Calculations on Cs3SnPb2I9 (space group P-3m1, No. 164) with SCAN (remark: doubtful: it includes the strain energy of another functional's geometry) yield a ΔH_mix relative to CsSnI3 (Pm-3m) and CsPbI3 (Pm-3m) of 0.989 meV atom⁻¹. Calculations on Cs4SnPb3I12 (space group Im-3m) with GGA-PBEsol (remark: doubtful: the cell and its end members may not have kept one structure) yield a ΔH_mix relative to CsSnI3 (Pm-3m) and CsPbI3 (Pm-3m) of 0.631 meV atom⁻¹.